At the r2SCAN level, HfInRu2 (space group Fm-3m) shows a volume-normalised absorption cross-section of a small spherical particle in water over 400–700 nm of 11 μm²/μm³ and a volume-normalised absorption cross-section of a small spherical particle in water over 700–1350 nm of 6.4 μm²/μm³. According to r2SCAN, Ni2TcU (space group P4/mmm) has a volume-normalised absorption cross-section of a small spherical particle in water over 400–700 nm of 7.0 μm²/μm³ and a volume-normalised absorption cross-section of a small spherical particle in water over 700–1350 nm of 3.1 μm²/μm³. At the r2SCAN level, PdSiSb (space group P21/c) shows a volume-normalised absorption cross-section of a small spherical particle in water over 400–700 nm of 7.8 μm²/μm³ and a volume-normalised absorption cross-section of a small spherical particle in water over 700–1350 nm of 2.6 μm²/μm³. At the r2SCAN level, Hf2ScZr7 (space group Immm) shows a volume-normalised absorption cross-section of a small spherical particle in water over 400–700 nm of 14 μm²/μm³ and a volume-normalised absorption cross-section of a small spherical particle in water over 700–1350 nm of 4.9 μm²/μm³. According to r2SCAN, Au2Ca3Ga9 (space group Immm) has a volume-normalised absorption cross-section of a small spherical particle in water over 400–700 nm of 11 μm²/μm³ and a volume-normalised absorption cross-section of a small spherical particle in water over 700–1350 nm of 3.6 μm²/μm³. According to r2SCAN, B6Mg3Ni20 (space group Fm-3m) has a volume-normalised absorption cross-section of a small spherical particle in water over 400–700 nm of 19 μm²/μm³ and a volume-normalised absorption cross-section of a small spherical particle in water over 700–1350 nm of 4.2 μm²/μm³. According to r2SCAN, Ge2IrNi9 (space group P4/mmm) has a volume-normalised absorption cross-section of a small spherical particle in water over 400–700 nm of 14 μm²/μm³ and a volume-normalised absorption cross-section of a small spherical particle in water over 700–1350 nm of 3.0 μm²/μm³. According to r2SCAN, CoMnNiSb (space group F-43m) has a volume-normalised absorption cross-section of a small spherical particle in water over 400–700 nm of 12 μm²/μm³ and a volume-normalised absorption cross-section of a small spherical particle in water over 700–1350 nm of 7.0 μm²/μm³. At the r2SCAN level, AlC2HfTa2 (space group P63/mmc) shows a volume-normalised absorption cross-section of a small spherical particle in water over 400–700 nm of 12 μm²/μm³ and a volume-normalised absorption cross-section of a small spherical particle in water over 700–1350 nm of 4.6 μm²/μm³. According to r2SCAN, Nb5Zr (space group Cmmm) has a volume-normalised absorption cross-section of a small spherical particle in water over 400–700 nm of 15 μm²/μm³ and a volume-normalised absorption cross-section of a small spherical particle in water over 700–1350 nm of 3.7 μm²/μm³. At the r2SCAN level, RhW2 (space group I4/mmm) shows a volume-normalised absorption cross-section of a small spherical particle in water over 400–700 nm of 8.4 μm²/μm³ and a volume-normalised absorption cross-section of a small spherical particle in water over 700–1350 nm of 2.9 μm²/μm³. According to r2SCAN, CLa5O4 (space group Immm) has a volume-normalised absorption cross-section of a small spherical particle in water over 400–700 nm of 36 μm²/μm³ and a volume-normalised absorption cross-section of a small spherical particle in water over 700–1350 nm of 17 μm²/μm³.